DFT results

Within r²SCAN on HSE06 geometries, Cu_Ti in rutile TiO2 (charge 0, spin 3/2, about C1 symmetry, nucleus: O with 2 Ti at 1.88 to 1.93 Å and 1 Cu at 1.99 Å, 1.99 Å from the atom with the most spin, mean of 3 alike) (remark: a lower, rearranged state exists) is found to have an oxygen-17 quadrupole coupling constant (QCC) of -3.62 MHz and a site spin magnetisation (Voronoi-cell integration) of 0.149 electrons.
tetragonal (P42/nmc) Hf0.5Zr0.5O2 with Ge on 9.38% of the cation sites (stress-free, one quasi-random Zr15Hf14Ge3O64 cell) was studied in r²SCAN+rVV10 (remark: this method missed its lab check), where its relative energy with respect to the ferroelectric Pca2_1 phase equals -17.8 meV per formula unit.
An O atom (bonded to 1 In, 1 Ga and 2 Zn; 2.53 Å from the defect) at interstitial H (charge +1; as a hydroxyl; nearest metals Ga at 2.4 Å, Zn at 2.5 Å, Zn at 2.7 Å, Zn at 2.8 Å and Ga at 2.9 Å) in amorphous InGaZnO4 was studied in r2SCAN meta-GGA (remark: not checked against measurements; a learned potential made the glass; includes a lasting rearrangement of the glass; without the cell's charged background, about 0.2 eV higher per unit of positive charge; with the core hole its sign may differ), where its O 1s XPS binding energy shift (initial-state approximation) referenced to the mean of all O sites in the defect-free film equals -0.13 eV and its O 1s BE shift (initial state only, same atom, defective minus pristine) equals 0.00 eV.
Within LAK on r²SCAN geometries, indium-doped Si3Ge (P-4m2) with [In_Si] = 1.5×10²¹ cm⁻³ (4.17% of that sublattice) (ordered alloy, periodic array of neutral dopants, site beside 2 Si and 2 Ge, at the undoped r2SCAN lattice, site symmetry mm2, no spin-orbit coupling) (remark: the same calculation in HSE06 missed its lab check; another form is close in energy, and other methods may prefer it) is found to have a calculated Δ(E_C − E_V) on doping for the host-like band edges of -0.234 eV.
Within HSE06 ΔSCF on r²SCAN+rVV10 geometries, a C atom (in C6H10; bonded to 2 C, and to C of the surface) of reacted 3-hexyne (turned into C7H13 (with CH3 from the slab, on Si)) on amorphous SiO2 surface with Si-CH3 species at an areal density of 4.1 nm⁻² (adsorbed at a surface density of 0.69 × 10¹⁴ per cm²) (remark: not checked against measurements; one small patch, and a learned potential made the glass; other products may be lower) is found to have a core-level C 1s binding-energy shift (relative to C bonded to 2 C in gaseous hexyne) of -0.32 eV.
P on Si's site next to interstitial F in zinc-blende SiGe in F-43m (an ordered alloy, in its lowest form at each charge) was studied in HSE06 hybrid DFT (remark: not checked against measurements), where its relaxation volume in charge state 0 equals 4.4 Å³, its biaxial strain coefficient of the defect formation energy ((001) plane, tensile positive), lowest value over all orientations, charge state 0 equals -31 meV/%, its maximum dE_f/dε over defect orientations for biaxial tensile strain in the (001) plane, charge state 0 equals -29 meV/%, its minimum ∂E_form/∂ε over orientations, uniaxial tension along [110] with lateral relaxation, charge state 0 equals -26 meV/% and its dE_f/dε for uniaxial stress ∥ [110] (ε > 0 in tension, q = 0, max. over orientations) equals -3 meV/%.
One impact of a neutral 14 eV Ar atom on graphite(0001) (incident at 60° from the normal, on a line that passes 1.79 Å from C at the top and 1.37 Å from C at the top, slab at 0 K) was studied in PBEsol molecular dynamics (remark: not checked against measurements; one trajectory, not a mean), where its kinetic energy retained by the reflected argon equals 9.62 eV and its kinetic energy of reflected argon normalised to its impact energy (E/E_0) equals 68.7 %.
the Li vacancy on Li-terminated L12 Al3Li(100) (lowest-energy displacement pattern found for the top atoms in the termination's own unit cell) was studied in r2SCAN meta-GGA (remark: not checked against measurements; its lowest form is Al vacancy plus Al on Li's site; this form of the face wouldn't be stable in equilibrium), where its effective energy of formation at 300 °C with respect to the bulk stoichiometric crystal equals 0.29 eV.